Computed values

LDA gives Al1 Bi1 S3 in #156 a ΔH$_{f}$ of -0.71 eV per atom.
MACE-MPA-0 (machine-learned potential) predicts that Pb4 S2 Se1 Te1 in #42 has a V/N of 30.9 Å^3/atom.
PET-OMAD-S (machine-learned potential) predicts that a (11-20) slab of Cd2 Pb3 S3 Te2 in #160 (8.4 Å slab) has a specific surface energy of 0.26 J/m2.
GGA-PBEsol predicts that the (001) surface of FeCo3 in C2/c (4.0 Å film) has a work function Φ of 5.06 eV.